Task: estimate the binary-encounter-Bethe (BEB) theory on G0W0 levels//ωB97X-D3(BJ) result for gaseous Mo(CO)4(PMe3) (name: tetracarbonyl(trimethylphosphine)molybdenum) (remark: not checked against measurements).
Answer: maximum total EI cross section 32.4 Å² and peak position of the electron-impact ionization cross section 77 eV

Q: What does HSE06 give for O vacancy with added N near the amorphous SiO2/amorphous InGaZnO4 interface (2.2 Å into the amorphous InGaZnO4 from interface 2) (remark: one site in one model; the glass itself may hold the carrier; this method missed its lab check)?
A: The ε(0/-1) − E_VBM, a-InGaZnO4 is 2.18 eV.

Task: estimate the DD-PBE0 on HSE06 geometries result for Pt at the Si position (Pt(Si)) in zinc-blende SiC (3C polytype, charge 0, spin 1, about Cs symmetry, nucleus: C with 3 Si at 1.85 to 1.89 Å and 1 Pt at 2.04 Å, 2.04 Å from the atom with the most spin) (remark: the ground state is unsure).
Answer: isotropic HFCC for ¹³C 6.26 MHz, axial component b of the carbon-13 hyperfine tensor (A∥ = a + 2b) 6.71 MHz and net spin within the atom's Voronoi cell 0.175 electrons

Task: estimate the ωB97M-V/SMD//B3LYP-D4 result for the Ta–N bond-breaking step in wet etching of surface-oxidized tantalum nitride by aqueous HF with H3O⁺ (TaO(OH)2-NHTaO(OH)2 cluster) (3 further explicit waters, etchant at 1 mol/L, its parts already together, a path on which the metal first binds the new group) (remark: this method missed its lab check; includes the metal's uptake of water; the metal may hold too few waters; forms with a further bridge, which can be much lower, were left out).
Answer: electronic energy of the entrance-channel complex relative to the separated-reactant asymptote -221.2 kJ/mol

Task: estimate the r2SCAN ΔSCF on r2SCAN+rVV10 geometries result for an O atom (bonded to C, and to Hf of the surface; one of 2 alike) of intact adsorbed Mo(CO)6 on surface-fluorinated monoclinic HfO2(001) bearing 7.6 bridging fluorine atoms per square nanometer (coverage 0.95 per nm²) (remark: its lab check passed, but had no case like this; one of several forms of this termination; the surface is metastable, as it has a lower form).
Answer: O 1s core-level binding energy (CLBE, from the surface's pre-adsorption vacuum level, aligned to one measured peak) 539.90 eV, O 1s binding energy shift relative to the substrate peak 3.46 eV, O 1s core-level shift excluding final-state screening, relative to the same line of the substrate 2.86 eV and ΔBE_final(O 1s) vs. substrate peak 0.60 eV

Task: estimate the G0W0@ωB97X-D3(BJ)//ωB97X-D3(BJ) result for gaseous GaH3(NHMe2) (name: (dimethylamine)trihydridogallium).
Answer: binding energy of occupied level 1 counted down from the HOMO, degenerate levels counted once 10.0 eV

Q: What does LAK on r2SCAN geometries give for an O atom (bonded to 3 In and 1 Zn at 2.05 to 2.40 Å) in amorphous phase of In-Ga-Zn-O with 5:1:3 cation stoichiometry (defect-free, quenched sample 5) (remark: such values missed their lab check; a learned potential made the glass; the sign means little, as η is near 1)?
A: The nuclear quadrupole coupling constant C_Q of ¹⁷O is 1.59 MHz.

Q: What does r2SCAN+rVV10 give for the antipolar Pbca phase of ZrO2 with Ge and Ce substituted on 6.25% and 6.25% of the cation sites, respectively (stress-free, one quasi-random Zr28Ge2Ce2O64 cell)?
A: The cell volume per cation is 33.74 Å3.

Task: estimate the HSE06 result for an O vacancy with added 2 H near the interface of amorphous HfO2 on amorphous SiO2 (5.5 Å into the amorphous SiO2 from interface 1) (remark: one site in one model; the passivant doesn't stay bonded at the defect; its depth differs with its charge; this method missed its lab check).
Answer: ε(+4/+2) − E_VBM, a-HfO2 0.69 eV and ε(+2/0) − E_VBM, a-HfO2 2.77 eV

Q: What does PBE0-D3(BJ)//ωB97X-D3(BJ) give for the gas-phase dissociative electron attachment e⁻ + PCl2(hmds) → PCl2⁻ + hmds (hmds: bis(trimethylsilyl)amido) (remark: not checked against measurements)?
A: The thermodynamic energy threshold E_thr at 0 K is 2.07 eV.

Task: estimate the TASK result for a Sb atom on the Si dangling-bond site, back-bonded to two Si and one O, near the HfO2/Si(001) interface (0.6 Å into the Si from interface 2, the lower (001) face of Si against HfO2) (remark: one site in one model; shallow levels aren't counted).
Answer: equilibrium charge state at E_F = E_VBM of Si 0.00 e and charge state of lowest formation energy at the Si conduction band minimum -2 e

Q: What does optB88-vdW//rev-vdW-DF2 give for the reaction cyclo[CH2CHCHCHCHCHCHCH]* → cyclo[CCHCH2CHCHCHCHCH]* + H* on Rh(100) (remark: not checked against measurements)?
A: The reaction energy at infinite separation of the adsorbed species is 0.34 eV.

Q: What does r2SCAN+rVV10//rev-vdW-DF2 give for the reaction Si3H8* + Cl* → SiH3SiH2SiH2* + HCl* on Ni-terminated δ-Ni2Si(100) (axes b < a < c) precovered with 5.7 Cl per nm² (1.05 nm² cell) (remark: the same calculation in rev-vdW-DF2 missed its lab check on clean surfaces' barriers; an adsorbed state may be short-lived; an adsorbate has partly split; the barrier may be too high, as the path starts above the reactants' lowest state; the layer rearranges into a higher form than its reference, and a lower one may exist; close to its periodic image, so may depend on the cell's size)?
A: The reverse reaction barrier with respect to separately adsorbed products is 1.80 eV.

Q: What does r2SCAN+rVV10 give for wurtzite-type GaN with magnesium substituted on 16.7% and titanium on 16.7% of the cation sites ((0001) film at -2% biaxial strain, one quasi-random Ga32Mg8Ti8N48 cell, uniform polarization reversal through the layered hexagonal structure) (remark: this method missed its lab check; real films switch at far lower fields)?
A: The intrinsic coercive field from the maximum slope of the switching path, forward is 38.3 MV/cm and the ideal coercive field from the steepest point of the switching energy profile, backward is 37.6 MV/cm.

Task: estimate the r2SCAN+rVV10//rev-vdW-DF2 result for the reaction CHCHC* → CHC* + CH* on Al-terminated Ni2Al3(10-11) (remark: not checked against measurements).
Answer: reaction energy at infinite separation of the adsorbed species -0.52 eV

Q: What does HSE06 give for a Si–H defect pair (Si(Al)–H(i)) in alpha-Al2O3 (space group R-3c) (net spin 1 μB at charge -1 and 0 μB at charge -2, in a metastable form at charge -2)?
A: The ΔQ (-1/-2) is 1.64 amu^½ Å and the largest atomic displacement between the -1 and -2 charge states is 0.15 Å.

Task: estimate the binary-encounter-Bethe (BEB) theory on G0W0 levels//ωB97X-D3(BJ) result for gaseous YCl3(PH3) (name: trichloro(phosphine)yttrium) (remark: not checked against measurements).
Answer: k_ion (Maxwellian electrons, k_BT = 2 eV) 4.6e-16 m³/s, k_ion (Maxwellian electrons, k_BT = 3 eV) 4.3e-15 m³/s, k_ion (Maxwellian electrons, k_BT = 5 eV) 2.9e-14 m³/s and k_ion (Maxwellian electrons, k_BT = 10 eV) 1.5e-13 m³/s

Q: What does r2SCAN ΔSCF on HSE06 geometries give for an O atom (bonded to 1 H at 0.97 Å, 1 Ga at 1.95 Å and 2 Zn at 2.02 to 2.10 Å; bonded to the added H; 2.4 Å into the amorphous InGa3Zn2O8 from the interface) at W on Ga's site with added H (charge +4; 2.5 Å into the amorphous InGa3Zn2O8 from the interface) in a stack of amorphous InGa3Zn2O8 capped with amorphous Al2O3 (remark: atoms' shifts narrowly missed their lab check; one small model of the interface; includes a wider rearrangement of the stack; an unsure alignment; a lower structure may be missing)?
A: The oxygen 1s binding energy minus its average over the interior of the amorphous InGa3Zn2O8 lacking the defect is 2.90 eV.

Q: What does a mean-field microkinetic model on r2SCAN+rVV10//rev-vdW-DF2 (worse than guessing on published processes) give for thermal ALD of MoSi2 with MoO2Br2 precursor followed by Si3H8 co-reactant on MoSi2(10-11) (hexagonal phase, Si termination) (doses: 10 Pa for 2 s then 100 Pa for 10 s, with 5 s purges) (remark: this model missed its lab check; some by-products' volatility is assumed; saturation is unsure, as dense layers rebuild the surface; no growth of MoSi2, with solid SiO2 favoured; that may be false, as this functional puts deposition too far uphill)?
A: The net Mo GPC at 100 °C is 0.00 atoms/nm², the net Si GPC at 100 °C is 0.00 atoms/nm², the net Mo GPC at 200 °C is 0.00 atoms/nm², the net Si GPC at 200 °C is 0.00 atoms/nm², the net Mo GPC at 300 °C is 0.00 atoms/nm² and the net Si GPC at 300 °C is 0.00 atoms/nm².

Task: estimate the binary-encounter-Bethe (BEB) theory on G0W0 levels//ωB97X-D3(BJ) result for gaseous ReO3(OH) (name: hydroxotrioxorhenium) (remark: not checked against measurements).
Answer: total electron-impact ionization cross section Q_ion(15 eV) 0.619 Å², total electron-impact ionization cross section Q_ion(20 eV) 2.65 Å², total electron-impact ionization cross section Q_ion(30 eV) 5.91 Å², total electron-impact ionization cross section Q_ion(50 eV) 9.16 Å², total electron-impact ionization cross section Q_ion(70 eV) 10.3 Å² and total electron-impact ionization cross section Q_ion(100 eV) 10.6 Å²

Task: estimate the LAK on r2SCAN geometries result for the 42 In atoms in amorphous phase of In-Ga-Zn-O with 3:1:1 cation stoichiometry (defect-free, quenched sample 5) (remark: such values missed their lab check, which had only other elements; a learned potential made the glass).
Answer: avg. ¹¹⁵In QCC magnitude (C_Q, all sites) 203 MHz, mean absolute ¹¹⁵In quadrupolar coupling constant C_Q over the 19 sites coordinated by 5 O atoms 209 MHz and mean absolute ¹¹⁵In quadrupolar coupling constant C_Q over the 21 sites coordinated by 6 O atoms 195 MHz

Q: What does r2SCAN ΔSCF on HSE06 geometries give for a Ga atom (bonded to 1 H at 1.77 Å, 3 N at 1.98 to 2.09 Å and 1 O at 2.04 Å; bonded to the added H; 0.7 Å into the GaN from the interface at the Ga face (0001) of GaN) at interstitial H (charge -1; 0.1 Å into the amorphous Al2O3 from the interface at the Ga face (0001) of GaN) in a stack of Al2O3/GaN(0001) (remark: atoms' shifts narrowly missed their lab check; one small model of the interface; the glass has partly ordered)?
A: The Ga 2p binding energy shift referenced to the average in the interior of defect-free GaN is -0.40 eV.

Task: estimate the DD-PBE0 on HSE06 geometries result for a Ga–N defect pair (Ga(Al)–N(i)) in wurtzite AlN (space group P63mc) (charge +1, spin 1, about Cs symmetry, nucleus: Al with 4 N at 1.86 to 1.90 Å, 5.28 Å from the atom with the most spin, mean of 2 alike).
Answer: quadrupole coupling constant C_Q(²⁷Al) -2.67 MHz and net spin within the atom's Voronoi cell 0.004 electrons

Task: estimate the r2SCAN on r2SCAN+rVV10 geometries result for the reaction Si-O + HBr → Si-Br + H-O of one molecule with one Si-O bond in Hf2Si2O5N2 with an amorphous structure (at one 1.59 Å bond picked as typical, with the attacked Si bonded to 4 O, and the leaving O to 1 Si and 1 Hf at an angle of 129° to the bond) (remark: the same calculation in r2SCAN+rVV10 missed its lab check on reaction energies; a learned potential made the glass; other bonds change too; the search is unsure in glasses with a metal; the molecule splits at another bond first; the attacked bond doesn't fully break).
Answer: ΔE_rxn (vs. free molecule + empty glass, negative = favourable) 1.18 eV

Q: What does RPBE//rev-vdW-DF2 give for the splitting of surface-bound Si3H8 into adsorbed SiH3SiHSiH3 and one hydrogen adatom on the silicon-terminated (111) face of NiSi2 precovered with 15.6 nickel atoms per square nanometer (1.15 nm² cell) (remark: the barrier may be far too high, as the path may not begin at the reactant's lowest pose; it binds differently on the clean surface)?
A: The ΔE_a,app (covered − clean), with gas-phase reference states is -2.24 eV.

Task: estimate the optB88-vdW//rev-vdW-DF2 result for the reaction SiH3CH3* → CH3* + SiH3* on Ni/Si-terminated NiSi(111) precovered with 1.9 (EtCp) per nm² (1.54 nm² cell) (remark: not checked against measurements).
Answer: reaction energy at infinite separation of the adsorbed species -1.31 eV

Task: estimate the rev-vdW-DF2 result for vacancy–substitutional complex V_Se–Ni_W in a freestanding 2H-WSe2 sheet (remark: not checked against measurements).
Answer: binding energy E_b for neutral pair from neutral constituents (energy released on pairing) 1.46 eV

Task: estimate the LAK on r2SCAN geometries result for an O atom (bonded to 1 In and 2 Ga; to 1 In and 3 Ga without the defect; 3.82 Å from the defect) at interstitial H (charge -1; as a hydroxyl; nearest metals Ga at 2.4 Å, In at 2.5 Å, In at 2.6 Å, Ga at 2.6 Å and Ga at 2.8 Å) in amorphous In-Ga-O with In:Ga = 1:1 (remark: such values missed their lab check; a learned potential made the glass; it may ionize in a larger cell; metals trap two of the electrons, and in HSE06 such forms are almost never as stable as charge +1; includes a lasting rearrangement of the glass).
Answer: nuclear quadrupole coupling constant C_Q of ¹⁷O 4.83 MHz

Task: estimate the HSE06-D3(BJ) on r2SCAN+rVV10 geometries result for one C atom on free-standing pristine monolayer 1H-MoS2 (where it lands).
Answer: total magnetic moment 2 μ_B and calculated Γ-point band gap (81-atom sheet supercell) 1.60 eV

Q: What does r2SCAN+rVV10 give for the band of the rock of CH3 bonded to Ge (mixed with the scissor of GeH2 bonded to C and Si; the lower in wavenumber of 2 such; one mode per cell) at the reacting site after the step GeH3CH3(g) → GeH2CH3* + H* (at the two atoms of one dimer (bare Si and bare Si)) on clean 2×1-reconstructed Si(001) surface (2.4 nm² cell) (remark: not checked against measurements; the product may have lower forms)?
A: The IR intensity per cell with the field normal to the surface is 57 km/mol.

Task: estimate the r²SCAN result for an O atom (bonded to 3 Ga; 2.65 Å from the defect) at interstitial H (charge -1; as a hydroxyl; nearest metals Ga at 2.5 Å, Ga at 2.5 Å, Ga at 2.6 Å, Ga at 2.6 Å and Ga at 3.0 Å) in amorphous In-Ga-O with In:Ga = 1:5 (remark: such values missed their lab check; a learned potential made the glass; metals trap two of the electrons, and in HSE06 such forms are almost never as stable as charge +1).
Answer: nuclear quadrupole coupling constant C_Q of ¹⁷O 5.48 MHz and asymmetry parameter η of the electric field gradient tensor 0.16

Task: estimate the r2SCAN+rVV10 result for the etch step (*Ge)(*GeH)2GeF + HF(g) + HF(g) → (*GeH)2GeF2 + *GeH + HF(g) (HF breaking the Ge-Ge back bond, with a second HF as the proton's relay) on hydrogen-terminated germanium (110) with one Ge-H bond per top-layer atom (1.36 nm² cell).
Answer: bond length d_Ge–F in the product for the bond formed in the reaction 1.75 Å and bond length d_Ge–H in the product for the bond formed in the reaction 1.54 Å